First-principles data

crystal  space group  case  method  remark  result
Ca4YSe5  I4/mmm  -  r2SCAN+D3(BJ)  -  DOS within ~0.2 eV of EF 0.166 states/eV per atom
Fe6Co2N  -  (101) film, about 8 Å thick (on the ordered crystal's own axes), with Cu for the outermost Co  HSE06  -  DOS within ~0.2 eV of EF 0.219 states/eV per atom; spin polarisation of the electronic states near the Fermi level -1.14 %; largest atomic spin magnetic moment 3.110 Bohr magnetons
SnSeTe  C2/m  -  HSE06  -  DOS within ~0.2 eV of EF 0.300 states/eV per atom
TiPd(110)  P4/mmm  21.7 Å film  SCAN+rVV10  -  DOS within ~0.2 eV of EF 1.250 states/eV per atom
Ti3TaIn2  P-3m1  -  HISS  -  DOS within ~0.2 eV of EF 0.506 states/eV per atom
Ti2Rh(001)  I4/mmm  9.7 Å film  PBEsol  -  DOS within ~0.2 eV of EF 1.514 states/eV per atom
Fe3Pt4Ni2  C2/m  (100) surface, 3.9 Å film  AM05  -  DOS within ~0.2 eV of EF 1.203 states/eV per atom; spin polarisation of the electronic states near the Fermi level -63.12 %; largest atomic spin magnetic moment 3.202 Bohr magnetons
Nb6Mo5Ru(001)  Immm  20.3 Å film  r2SCAN+D3(BJ)-ATM  -  DOS within ~0.2 eV of EF 0.664 states/eV per atom
Fe3As(0001)  P63/mmc  6.3 Å film  LDA  -  DOS within ~0.2 eV of EF 1.036 states/eV per atom; spin polarisation of the electronic states near the Fermi level -33.82 %; largest atomic spin magnetic moment 2.784 Bohr magnetons
ZrVSe4  P2/m  2D sheet, 1 layer  r2SCAN+D3(BJ)  -  DOS within ~0.2 eV of EF 0.284 states/eV per atom; spin polarisation of the electronic states near the Fermi level 66.41 %; largest atomic spin magnetic moment 1.431 Bohr magnetons
Hf2Zr2VSe10  C2/m  2D sheet, 1 layer  SOGGA  -  DOS within ~0.2 eV of EF 0.386 states/eV per atom; spin polarisation of the electronic states near the Fermi level 85.88 %; largest atomic spin magnetic moment 1.199 Bohr magnetons
PdCu2Al  F-43m  (110) surface, 8.3 Å film  vdW-DF-cx  doubtful  DOS within ~0.2 eV of EF 0.289 states/eV per atom
Hf3Pd2NiGaAl2  Amm2  (010) surface, 18.2 Å film  LDA  -  DOS within ~0.2 eV of EF 0.540 states/eV per atom
Pt2Ga2Al(11-20)  P-3m1  12.7 Å film  MS-PBEl  -  DOS within ~0.2 eV of EF 0.298 states/eV per atom
ScW(001)  P4/nmm  15.0 Å film  PBEsol  -  DOS within ~0.2 eV of EF 0.782 states/eV per atom
Pt4AgZn5(101)  P4/mmm  8.4 Å film  LDA  -  DOS within ~0.2 eV of EF 0.316 states/eV per atom
BaNiSi  P4/nmm  -  r2SCAN+rVV10  -  DOS within ~0.2 eV of EF 0.645 states/eV per atom
TiCoGe(100)  Pnma  12.3 Å film  r2SCAN+rVV10  -  DOS within ~0.2 eV of EF 0.507 states/eV per atom
Ag2Cu3  P4/nmm  -  GAM  -  DOS within ~0.2 eV of EF 0.300 states/eV per atom
Fe3SnGe  R-3m  -  MS-B86bl  -  DOS within ~0.2 eV of EF 0.374 states/eV per atom; spin polarisation of the electronic states near the Fermi level 29.49 %; largest atomic spin magnetic moment 2.113 Bohr magnetons
PdAgZn2(110)  Fm-3m  6.5 Å film  HISS  -  DOS within ~0.2 eV of EF 0.324 states/eV per atom
ordered ZrSb0.5P0.5  P63/mmc  -  vdW-DF-cx  -  DOS within ~0.2 eV of EF 0.258 states/eV per atom
Ti3Sb  Pm-3m  -  PBEsol  -  DOS within ~0.2 eV of EF 1.466 states/eV per atom; avg. Fermi velocity vF 2.343 10⁵ m/s
ZrMn6Ge6(10-11)  P6/mmm  11.5 Å film  r²SCAN  -  DOS within ~0.2 eV of EF 0.508 states/eV per atom; spin polarisation of the electronic states near the Fermi level -1.05 %; largest atomic spin magnetic moment 3.687 Bohr magnetons